Calculated properties

Ag2BiAsSe4 [No. 74] | N12 | formation energy -0.09 eV/atom
Cu2Zn2SSe3 [Cmmm] | PET-MAD-S 1.6 (machine-learned potential) | formation energy -0.32 eV/atom
Ba2FeCu3Ga10 [Cm] | HSE06 | volume 18.8 Å³/atom
MnGeBr4 [No. 12], in the unit cell of MnGeCl4 | r2SCAN-L | net magnetic moment 0.83 μB/atom